ordered Cd0.5Zn0.5MnTe2 [P-42m, No. 111]
functional: r²SCAN+rVV10
largest atomic moment: 4.33 μB
magnetisation: 0.00 T
lead of parallel spins over the best other order: -68 meV per magnetic atom

(100)-oriented Au3NbTe4 surface [P-43m, No. 215], against: TiO2
functional: HSE06, as a correction to r²SCAN+rVV10
ionisation energy by HSE06: 4.68 eV
electron affinity by HSE06: 3.10 eV